1. HfSi2O6 (C2/c), F atom occupying an O lattice site: the study of a defect in HSE06 (with r2SCAN's lattice and size correction) defect's acceptor level by HSE06, above the valence-band top 5.59 eV, defect's deepest level by HSE06, from the nearer band edge 1.89 eV, dopant donor level below the conduction-band bottom, by HSE06 1.89 eV